crystal  space group  theory  result
Mg₂CrF₆  P4₂/mnm, No. 136  r2SCAN+U  shortest Mg–F distance 1.95 angstrom; shortest Cr–F distance 2.00 angstrom
ZrTiNi  P4/nmm, No. 129  DFT-r2SCAN  shortest Ti–Ni distance 2.44 angstrom; shortest Zr–Ni distance 2.46 angstrom
CaIrAs  I4₁md, No. 109  DFT-r2SCAN  shortest Ir–As distance 2.37 angstrom; shortest Ca–Ir distance 3.08 angstrom
Y2Pt5Cu2Zn  P4/mbm  DFT-r2SCAN  shortest Pt–Cu distance 2.51 angstrom; shortest Y–Cu distance 2.64 angstrom; shortest Pt–Zn distance 2.76 angstrom
SbP  C2/m, No. 12  r2SCAN+rVV10  first-neighbor distance r(P–P) 2.21 angstrom; shortest Sb–P distance 2.57 angstrom
Hf₄In₃  P6/mmm, No. 191  DFT-r2SCAN  first-neighbor distance r(Hf–Hf) 2.60 angstrom; first-neighbor distance r(In–In) 2.81 angstrom; shortest Hf–In distance 3.16 angstrom
MoCo₂Zn  P4/mmm, No. 123  DFT-r2SCAN  shortest Co–Zn distance 2.53 angstrom; shortest Mo–Co distance 2.58 angstrom
Ra3(AsO4)2  R-3m  DFT-r2SCAN  shortest As–O distance 1.69 angstrom; shortest Ra–O distance 2.69 angstrom
Rb₂SrMgBr₆  P2₁/c, No. 14  r2SCAN+rVV10  shortest Mg–Br distance 2.67 angstrom; shortest Sr–Br distance 2.99 angstrom; shortest Rb–Br distance 3.41 angstrom
TaPt₆Cu₅  Cmmm, No. 65  DFT-r2SCAN  shortest Pt–Cu distance 2.65 angstrom; shortest Ta–Pt distance 2.66 angstrom
LaY₃Pd₄  Pm, No. 6  DFT-r2SCAN  shortest La–Pd distance 2.90 angstrom; shortest Y–Pd distance 2.90 angstrom; first-neighbor distance r(Pd–Pd) 2.93 angstrom
La8CoGa3  P63mc  DFT-r2SCAN  shortest La–Co distance 2.74 angstrom; shortest La–Ga distance 3.12 angstrom